{"formula": "reaction AlHI(g) → AlI(g) + H(g)", "xc": "CCSD(T)//ωB97X-D3(BJ)", "remark": "not checked against measurements", "bond dissociation energy at 0 K [eV]": 1.55}
{"formula": "Ga2O3 in the amorphous phase", "case": "O atom (neighbours Ga at 1.83 Å (which has 4 O), Ga at 1.92 Å (6 O), Ga at 1.97 Å (5 O); 2.5 Å from the defect) at interstitial H (charge -1; as H on metal; nearest metals Ga at 1.6 Å, Ga at 2.0 Å, Ga at 2.7 Å, Ga at 2.8 Å and Ga at 3.2 Å)", "xc": "DFT-r2SCAN", "remark": "not checked against measurements; a learned potential made the glass; usually not the lowest form at this charge; without the cell's charged background, about 0.2 eV higher per unit of positive charge; with the core hole its sign may differ", "initial-state contribution to the O 1s binding energy shift from the average over O atoms in the defect-free film [eV]": -0.08, "defect-induced initial-state shift in the O 1s binding energy of the same atom [eV]": -0.38}
{"formula": "2H-WS2 (P63/mmc) with Br on 1% of the S sites (3.7×10²⁰ cm⁻³)", "case": "bulk layered crystal, periodic array of neutral dopants, at the undoped r2SCAN+rVV10 lattice, site symmetry 3m", "xc": "r2SCAN+rVV10", "remark": "not checked against measurements", "mean NN distance dNN of Br [Å]": 2.624, "Br off-centering distance [Å]": 0.27, "average first-shell distance around the replaced atom in the undoped lattice [Å]": 2.409}
{"formula": "gas-phase reaction SnMe(NH2)3 → SnMe(NH2)2 + NH2", "xc": "a collision-limit estimate on ωB97M(2)//PBE0-D3(BJ)", "remark": "not checked against measurements", "upper limit of log10 k∞ (k∞ in s⁻¹) at 200 °C": -16.5, "upper limit of log10 k∞ (k∞ in s⁻¹) at 300 °C": -10.4, "upper limit of log10 k∞ (k∞ in s⁻¹) at 400 °C": -6.1}
{"formula": "gas-phase electron-impact dissociative ionization MoH2F2 + e⁻ → F⁺ + MoH2F + 2e⁻", "xc": "ωB97M-V//ωB97X-D3(BJ)", "remark": "not checked against measurements; a ground state's spin is unsure", "Eth (thermochemical, 0 K) [eV]": 22.79}
{"formula": "neutral Ru atom interacting with a neutral In atom in vacuum", "case": "lowest electronic state found, spin-unrestricted", "xc": "scalar-relativistic r2SCAN", "net number of unpaired spins at a separation of 1.4 Å": 1, "net number of unpaired spins at a separation of 1.5 Å": 1, "net number of unpaired spins at a separation of 1.6 Å": 1, "net number of unpaired spins at a separation of 1.8 Å": 3, "net number of unpaired spins at a separation of 2 Å": 3, "net number of unpaired spins at a separation of 2.2 Å": 3}
{"formula": "Rh", "sg": "Fm-3m", "case": "free-standing [111] nanowire (d = 0.43 nm), 7 atoms per repeat, 300 K, current along the wire", "xc": "DFT-r2SCAN", "remark": "not checked against measurements; magnetic here, unlike the bulk, perhaps spuriously; functionals differ widely on its moments", "ballistic conductance for a Fermi level shift of -0.2 eV [G₀]": 1.43, "ballistic conductance for a Fermi level shift of -0.1 eV [G₀]": 2.04, "ballistic conductance for a Fermi level shift of +0.1 eV [G₀]": 3.06, "ballistic conductance for a Fermi level shift of +0.2 eV [G₀]": 2.57}
{"formula": "amorphous WO3 surface bearing 4.1 OH groups per square nanometer, a model of the native oxide on W metal", "case": "reaction O-H* + Hf(OtBu)4 → O-Hf(OtBu)3* + tBuOH (Hf(OtBu)4 = tetrakis(tert-butoxo)hafnium), 1.46 nm² cell", "xc": "HSE06-D3(BJ)//r2SCAN+rVV10", "remark": "not checked against measurements; one patch of a glass that a learned potential made", "ΔEr for forming the adsorbed products from the non-interacting reactants [eV]": -2.03, "reaction energy including product desorption, relative to the separated reactants [eV]": -0.92, "gaseous product desorption energy [eV]": 1.11}
{"formula": "the gas-phase reaction Al(EtCp)I2 → AlHI2 + cyclo[C(CHCH3)CHCHCHCH]", "xc": "ωB97M(2)//PBE0-D3(BJ)", "remark": "not checked against measurements", "reaction enthalpy at 298 K [kJ mol⁻¹]": 193.8}
{"formula": "α-quartz SiO2", "sg": "P3221", "case": "nearest-neighbor Mg_Si–N_O pair, charge +2, spin 1/2, about C1 symmetry, nucleus: Si with 4 O at 1.60 to 1.69 Å, 2.65 Å from the atom with the most spin", "xc": "DD-PBE0 on HSE06 geometries", "remark": "the isotropic part lacks core polarization", "isotropic part of the ²⁹Si hyperfine tensor [MHz]": -73.6, "anisotropic ²⁹Si hyperfine constant b (A∥ = a + 2b) [MHz]": -5.84}
{"formula": "dissociative electron attachment to gas-phase C6HF5 yielding C6F5⁻ + H", "case": "parent molecule: pentafluorobenzene", "xc": "r2SCAN-D4//ωB97X-D3(BJ)", "remark": "not checked against measurements", "Eth (thermochemical, 0 K) [eV]": 1.85}
{"formula": "alpha-Al2O3", "sg": "R-3c", "case": "nearest-neighbor F_O–F_O pair, charge -2, atom: F with 3 Al at 1.77 to 2.31 Å, 1 F at 2.13 Å and 3 O at 2.18 to 2.27 Å, part of the defect", "xc": "r2SCAN ΔSCF", "remark": "such values missed their lab check, which had only other elements", "F 1s core-level shift with respect to F_O in the +1 charge state [eV]": -4.59, "initial-state contribution to the F 1s core-level shift relative to substitutional F on the O site in charge state +1 [eV]": -4.60, "final-state component of the F 1s CLS (vs. F_O with q = +1) [eV]": 0.01}
{"formula": "bare bixbyite In2O3(111)", "case": "ligand transfer O* + BBr3 → O-BBr2* + Br*, which hands Br to a top In atom (originally bonded to 5 O), 1.78 nm² cell", "xc": "transition-state theory on r2SCAN+rVV10", "remark": "not checked against measurements; a higher saddle may lie on the way; the barrier may be largely the molecule's release from another site; the ligand ends on another atom; the saddle covers only a later part of the step", "log10 of the kinetic constant in s⁻¹ for the adsorbed molecule passing over the barrier at 150 °C": 0.9, "log10 of the kinetic constant in s⁻¹ for the adsorbed molecule passing over the barrier at 250 °C": 3.3, "log10 of the kinetic constant in s⁻¹ for the adsorbed molecule passing over the barrier at 350 °C": 4.9}
{"formula": "a-GaZnO (Ga:Zn = 1:1)", "case": "Zn atom (bonded to 4 O at 1.96 to 2.05 Å), defect-free, quenched sample 1", "xc": "r2SCAN with semicore states", "remark": "such values missed their lab check; a learned potential made the glass", "⁶⁷Zn NQCC (C_Q) [MHz]": 22.2}
{"formula": "amorphous In-Ga oxide (In:Ga = 3:1)", "case": "O atom (bonded to 4 In at 2.10 to 2.45 Å), defect-free, quenched sample 4", "xc": "LAK on r2SCAN geometries", "remark": "such values missed their lab check; a learned potential made the glass", "¹⁷O QCC (C_Q) [MHz]": 4.25}
{"formula": "gas-phase reaction Pd(acac)2 + HF → PdF(acac) + Hacac", "case": "acac: acetylacetonato", "xc": "ωB97M(2)//PBE0-D3(BJ)", "remark": "not checked against measurements", "reaction enthalpy at 298 K [kJ mol⁻¹]": 168.5}